Calculated properties

| Crystal | Symmetry | System | Method | Result |
|---|---|---|---|---|
| HfVSe3Te | Cm, monoclinic | freestanding sheet, 2 layers | r2SCAN+D3(BJ) | net moment 0.2 μB/atom |
| ordered Zr0.375Ti0.625N | F222, orthorhombic | boron dopant on a nitrogen site (site 2 of 5), 1 in 16 | r2SCAN+rVV10 | substitution energy 2.7 eV |
| Ir2Ni | Pnma | (001) surface, 15.8 Å film | DFT-PBEsol | surface energy 2.8 J/m2 |
| VAu | P4/nmm, tetragonal | - | DFT-r2SCAN | density of states within about 0.4 eV of the Fermi level 1.037 states/eV per atom |